Computed values

Q: What does r2SCAN+rVV10 give for the etch step (*O)3SiF + Cl(g) → (*O)2SiClF + *O• (Cl• breaking the Si-O back bond, from the Si side) on amorphous SiO₂ with 4.1 F/nm² (four-coordinate silicon site, initial bond distances 1.56 Å to fluorine and 1.61, 1.62 and 1.63 Å to oxygen, 1.45 nm² cell) (remark: one patch of a glass that a learned potential made; one site of one small amorphous model; the surface is metastable, as it has a lower form)?
A: The Bader charge of the reacting Si atom at the transition state is 3.31 e, the Bader charge of the reacting O atom at the transition state is -1.20 e and the Bader charge of the reacting Cl atom at the transition state is -0.43 e.

Q: What does r2SCAN+rVV10 give for the etch step (*C)3Si• + NF3(g) → (*C)3SiF + NF2(g) (the dangling bond taking F from NF3) on 4H-SiC(0001) slab whose top-layer Si atoms are each capped with a single H (0.98 nm² surface cell) (remark: on the hexagonally stacked one of this polytype's two terraces; charges from the smooth valence density)?
A: The Bader charge of the reacting Si atom at the transition state is 2.17 e, the Bader charge of the reacting N atom at the transition state is 0.84 e and the Bader charge of the reacting F atom at the transition state is -0.36 e.

Q: What does r2SCAN+rVV10 give for the reaction SiH2Cl2 → SiH2Cl* + Cl* (dissociative adsorption) on clean Au(111) (1.16 nm² surface cell)?
A: The Bader charge of the reacting Si atom at the transition state is 2.31 e and the Bader charge of the reacting Cl atom at the transition state is -0.52 e.

Q: What does r2SCAN+rVV10 give for the reaction N-SiH3* + N2H4 → N-SiH2(NHNH2)* + H2 (co-reactant's ligand exchange; following N-H* + SiH3(NiPr2) → N-SiH3* + HNiPr2; the grafted Si is bonded to one NH of the surface) on (0001)-oriented beta-Si₃N₄ with surface concentrations of 6.0 NH₂/nm2 and 6.0 NH/nm2 (1.50 nm² supercell) (remark: the saddle covers only a later part of the step; charges from the smooth valence density)?
A: The Bader charge of the reacting Si atom at the transition state is 2.85 e.